Calculated properties

We ran r2SCAN+rVV10 on titanium tetrafluoride (space group #139) and found that its energy above hull is 48 meV/atom, its cohesive energy is 5.30 eV/atom and its density is 3.50 g/cm³. Experiment gives TiF4 (Pnma) a cohesive energy of 5.06 eV per atom (heats of formation) and a density of 2.798 g/cm³ (293.7 K).

When C15 Ir2Y (space group #227) is calculated with DFT (r2SCAN), the shear modulus is 91.7 GPa, the Young's modulus is 241 GPa, the Poisson ratio is 0.31, the density is 14.7 g/cm³, the hydrostatic bulk modulus is 214 GPa and the universal anisotropy index is 0.21.

We ran r2SCAN+rVV10 on Bi3Ho5 (space group #62) and found that its energy of formation is -0.86 eV per atom.

When In5PtPdCa (space group #44) is calculated with DFT (r2SCAN), the absorption of a small sphere in water (400 to 700 nm) is 17 μm²/μm³ and the absorption of a small sphere in water (700 to 1350 nm) is 3.7 μm²/μm³.

When Mg3Sn5 (space group P4/mmm) is calculated with DFT (r2SCAN), the nearest neighbours (Mg–Sn) is 3.15 Å.

We ran DFT (r2SCAN) on Ga2Pt2Ba (space group #70) and found that its volume is 23.1 Å³ per atom.

When ScNaRb2F6 (space group #225) is calculated with DFT (r2SCAN), the electrons per atom (filled shells, Rb 4p) is 6.0, the band centre from the valence band top (filled shells, Rb 4p) is -6.62 eV, the electrons per atom (filled shells, Sc 3d) is 1.1, the band centre from the valence band top (filled shells, Sc 3d) is -1.54 eV, the electrons per atom (filled shells, F 2p) is 5.7 and the band centre from the valence band top (filled shells, F 2p) is -0.87 eV.

When Al3ZnCa3 (space group #12) is calculated with DFT (r2SCAN), the width of hyperbolic range is 0.00 eV and the mean interband ε2 from 800 to 2500 nm is 31.

When Co3MgSc4 (space group #123) is calculated with DFT (r2SCAN), the unscreened plasma energy of free electrons is 3.68 eV, the least unscreened plasma energy over polarisations is 3.19 eV, the lowest plasmon is 13.21 eV, the sunlight absorbed by an opaque piece is 48 %, the daylight through a 10 nm film is 27 % and the width of hyperbolic range is 0.00 eV.

When PbSrK2O4 (space group #10) is calculated with DFT (r2SCAN), the electron density of states mass is 0.39 m_e, the effective density of conduction states at 300 K is 6.1e+18 per cm³, the distance to the next conduction band is 3.89 eV, the hole mass is 3.0 m_e, the hole density of states mass is 4.4 m_e and the effective density of valence states at 300 K is 2.3e+20 per cm³.

We ran DFT (r2SCAN) on Ti2Hf3Sb3 (space group #193) and found that its energy of formation is -0.57 eV per atom.

When Cu2RbICl2 (space group #11) is calculated with r2SCAN+rVV10, the quadrupole coupling size (Cu) is 14.1 MHz, the highest NQR line (Cu) is 7.38 MHz, the field gradient Vzz (I) is 31.6 ×10²¹ V/m², the field gradient's asymmetry (I) is 0.27, the quadrupole coupling size (I) is 526 MHz and the highest NQR line (I) is 156 MHz.